DFT results

Within ωB97M-V//ωB97X-D3(BJ), the gas-phase dissociation Mo(NtBu)2(NH2)⁺ → Mo(NtBu)2 + NH2⁺ (remark: not checked against measurements; a ground state's spin is unsure) is found to have a 0 K dissociation energy of 8.47 eV.
Within ωB97M-V//r²SCAN+rVV10, the reaction O-H* + Mo(NMe2)4 → O-Mo(NMe2)3* + HNMe2 (Mo(NMe2)4 = tetrakis(dimethylamido)molybdenum) on hydroxylated m-ZrO2(-111), bridging OH coverage 4.5 nm⁻² (cell footprint 1.33 nm²) (remark: not checked against measurements) is found to have a net reaction energy with reactants and products at infinite separation of -1.36 eV and an annealed-surface reaction energy, separated reactants to separated products of -1.58 eV.
An O atom (bonded to 2 In and 2 Ga; 3.40 Å from the defect) at an O vacancy (charge 0; the missing O was bonded to 3 In and 1 Ga; nearest metals In at 1.7 Å, In at 2.0 Å, Ga at 2.2 Å, In at 2.7 Å and Ga at 3.3 Å) in indium gallium oxide (amorphous, 2 In per 1 Ga) was studied in LAK on r²SCAN geometries (remark: such values missed their lab check; a learned potential made the glass; includes a lasting rearrangement of the glass), where its C_Q (e²qQ/h) of ¹⁷O equals -2.10 MHz.
Within DFT-HSE06, a Ga–C defect pair (Ga_Si–C_Si) in alpha-quartz silicon(IV) oxide (charge 0, spin 1/2, about C1 symmetry, nucleus: Ga with 4 O at 1.77 to 1.95 Å, part of the defect, 3.55 Å from the atom with the most spin) is found to have an e²qQ/h for ⁶⁹Ga of 53.4 MHz, an electric field gradient asymmetry parameter of 0.15 and a site spin magnetisation (Voronoi-cell integration) of 0.000 electrons.
the aqueous cleavage of the Si-C bond of Si(OH)3-C2H5 (a cluster model of a low-k film, as made or after a plasma) by HF (3 further explicit waters, etchant at 1 mol/L, an alternative to the lowest path found, dissociative path) was studied in ωB97M-V/SMD//B3LYP-D4 (remark: this method missed its lab check; a structure keeps a stray imaginary mode), where its Gibbs free energy of activation ΔG‡ at 25 °C for the greatest climb from the reactants or any previously reached minimum equals 172.1 kJ mol⁻¹.
Within transition-state theory on HSE06-D3(BJ)//r²SCAN+rVV10, the reaction SnH2* → Sn* + H2(g) (elimination from an adsorbed fragment; the group's H leaves with one of its own H atoms) bridging the two atoms of one dimer (Ge and Ge) on otherwise clean Si(001)-(2×1) with a Ge top layer (cell cross-section 2.36 nm² parallel to the surface) (remark: not checked against measurements; the surface rearranged as it relaxed) is found to have a log10 of the rate constant in s⁻¹ from the start of the path at 400 °C of 6.4, a log10 of the rate constant in s⁻¹ from the start of the path at 600 °C of 7.9, a log10 of the rate constant in s⁻¹ from the start of the path at 800 °C of 8.9 and a log10 of the rate constant in s⁻¹ from the start of the path at 1000 °C of 9.5.
Cr at the Al position (Cr_Al) in α-aluminum(III) oxide was studied in DD-RSH-CAM (remark: less sure for a partly filled d or f shell; the host's gap may be too wide; this method missed its lab check), where its (0/+) thermodynamic transition level above the valence band edge equals 1.89 eV, its (0/+) thermodynamic transition level below the conduction band edge equals 8.09 eV, its (-/0) thermodynamic transition level above the valence band edge equals 6.90 eV, its (-/0) thermodynamic transition level below the conduction band edge equals 3.08 eV, its (2-/-) thermodynamic transition level above the valence band edge equals 9.35 eV and its (2-/-) thermodynamic transition level below the conduction band edge equals 0.63 eV.
A vacancy–N defect pair (v_Ga–N_O) in monoclinic gallium sesquioxide (charge state +3, S = 1/2, at the Ga site coordinated by 4 O (average distance 1.84 Å) and the O site coordinated by 3 Ga (average distance 1.91 Å), approximately Cs symmetry) was studied in DD-PBE0 on HSE06 geometries, where its net unpaired spin on all gallium atoms combined equals 0.02 electrons, its net unpaired spin on all nitrogen atoms combined equals 0.49 electrons and its net unpaired spin on all oxygen atoms combined equals 0.49 electrons.